Calculated properties

Crystal; Symmetry; Functional; Result
C36H36Fe2O2S2Sn; P1, no. 1; r²SCAN+rVV10; "electron density of states mass 9.0 m_e; effective density of conduction states at 300 K 6.8e+20 per cm³; distance to the next conduction band 0.04 eV; hole density of states mass 19 m_e; effective density of valence states at 300 K 2e+21 per cm³; distance to the next valence band 0.02 eV"
NiCrO4; C2/m; r²SCAN+U; "energy above hull 20 meV/atom; density 4.08 g/cm³"
K2PbGeO4; Pmn21; r²SCAN; "field gradient Vzz (K) 2.11 ×10²¹ V/m²; field gradient's asymmetry (K) 0.93; quadrupole coupling size (K) 3.08 MHz; highest NQR line (K) 1.75 MHz; field gradient Vzz (Pb) -38.8 ×10²¹ V/m²; field gradient's asymmetry (Pb) 0.70"
TiV2Al; F-43m; r²SCAN; "states at the Fermi level per eV per atom of its element (Ti 3d) 0.58; states at the Fermi level per eV per atom of its element (V 3d) 1.04; states at the Fermi level per eV per atom of its element (Al 3p) 0.29"
sodalite-type Al3BH4Na4O12Si3; -; r²SCAN; bulk modulus 56 GPa
ErLiSn; P63mc, no. 186; r²SCAN; states at Fermi level with spin-orbit coupling 0.18 per eV per atom
Nb6Ta2Zr; C2/m, no. 12; r²SCAN; "electrons per atom (filled shells, Zr 4d) 3.1; band centre from the Fermi level (filled shells, Zr 4d) -1.62 eV; electrons per atom (filled shells, Ta 5d) 3.9; band centre from the Fermi level (filled shells, Ta 5d) -1.67 eV; electrons per atom (filled shells, Nb 4d) 4.3; band centre from the Fermi level (filled shells, Nb 4d) -1.64 eV"
Lu2Pt; Pnma; r²SCAN; energy of formation -1.05 eV/atom
Al3Ca2GaPd4; P-4m2, no. 115; r²SCAN; energy of formation -0.79 eV/atom
PRuSb; P21/c, no. 14; r²SCAN; resistivity times mean free path along worst axis 27.3 ×10⁻¹⁶ Ω m²
BrCl3Re; C2/m, no. 12; r²SCAN+rVV10; "quadrupole coupling size (Br) 345 MHz; highest NQR line (Br) 175 MHz"
F4NpO2Rb2; C2/m, no. 12; r²SCAN; energy of formation -3.23 eV/atom
PuAs; Fm-3m; r²SCAN+rVV10; "wavelength (dip in reflectance) 400 nm; reflectance (dip in reflectance) 29 %"
Nd3Pd5Sn5; C2/m; r²SCAN; resistivity times mean free path along worst axis 62.2 ×10⁻¹⁶ Ω m²
Rb2AgCmBr6; Fm-3m; r²SCAN+rVV10; energy of formation -1.70 eV/atom
AuBaGaZn2; Imm2, no. 44; r²SCAN; "reflectance (450 nm) 62 %; reflectance (550 nm) 60 %; reflectance (633 nm) 71 %; reflectance (650 nm) 71 %"